DFT results

| compound | case | method | remark | tail-group tilt (from surface normal) [deg] |
|---|---|---|---|---|
| bare Mo(110) surface | ordered monolayer of the amine C10H6F17N (R-NH2 → RNH2*, R = 1H,1H,2H,2H-perfluorodecyl), 2.86 molecules/nm², 1 per cell | rev-vdW-DF2 | this kind of calculation missed its lab check; such tilts were far too large | 47 |
| bare Cu(111) surface | ordered monolayer of the phosphonic acid C12H24F3O3P (R-PO(OH)2 → RPO3H* + ½ H2, R = 12,12,12-trifluorododecyl), 4.55 molecules/nm², 1 per cell | rev-vdW-DF2 | this kind of calculation missed its lab check; such tilts were far too large | 38 |
| bare Ru(0001) | ordered monolayer of the carboxylic acid C7H6O2 (R-COOH → RCOO* + ½ H2, R = phenyl), 3.17 molecules per nm², 1 per cell | rev-vdW-DF2 | this kind of calculation missed its lab check; such tilts were far too large | 1 |
| unmodified Cu2O (111) surface | ordered monolayer of the thiol C12H10S (R-SH → RS* + H*, R = biphenyl-4-yl, H* on a surface anion), 3.23 molecules/nm², 1 per cell | rev-vdW-DF2 | this kind of calculation missed its lab check; such tilts were far too large; a non-stoichiometric surface may be more stable; includes a rearrangement of the surface | 48 |
| bare α-Al2O3(0001) | ordered monolayer of the sulfonic acid C18H38O3S (R-SO3H → RSO3* + H*, R = octadecyl, H* on a surface anion), 5.11 molecules per nm², 1 per cell | rev-vdW-DF2 | this kind of calculation missed its lab check; such tilts were far too large | 26 |
| bare W(110) surface | ordered monolayer of the carboxylic acid C19H38O2 (R-COOH → RCOO* + ½ H2, R = octadecyl), 3.54 molecules/nm², 1 per cell | rev-vdW-DF2 | this kind of calculation missed its lab check; such tilts were far too large; a carboxylate has bent over, and binds through its carbon too | 53 |
| bare Co(0001) surface | ordered monolayer of the amine C12H27N (R-NH2 → RNH2*, R = dodecyl), 3.81 molecules/nm², 1 per cell | rev-vdW-DF2 | this kind of calculation missed its lab check; such tilts were far too large | 52 |